First-principles data

ClF<sub>3</sub> adsorbed on OH-terminated amorphous SiO<sub>2</sub> (4.1 OH nm⁻²), adsorbed as the whole molecule, 0.69 per square nanometre | RPBE-D3//r2SCAN+rVV10 (remark: the same calculation in r2SCAN+rVV10 missed its lab check; one small patch, and a learned potential made the glass; the surface is metastable, as it has a lower form) | adsorption energy (negative if bound): -0.55 eV